DFT results

Calculations on ordered Ge2.5Si1.5C (Cm) with GGA-PBE yield a K0 of 87 GPa.

Calculations on Nb on the Sn site (Nb_Sn) (site 2 of 2) in HgZn2Sn3P6 (mercury zinc tin phosphide) (P-4m2) (1/6 substitution) with GGA-PBE yield a substitutional energy of 0.38 eV.

With PET-OMat-S (machine-learned potential), we obtain for Bi on the Pt site (Bi_Pt) in Rb2PtCl4 (rubidium platinum chloride) (P4/mmm) (1/4 substitution) a substitutional energy of -0.37 eV.

With DFT-LDA, we obtain for the (001) surface of C11b NbSi2 (I4/mmm) (4.1 Å film) a mean nearest-neighbor separation of 2.470 angstrom, a separation of the film's two opposite outermost atomic planes of 2.411 angstrom and a minimum nearest-neighbour distance of 2.411 angstrom.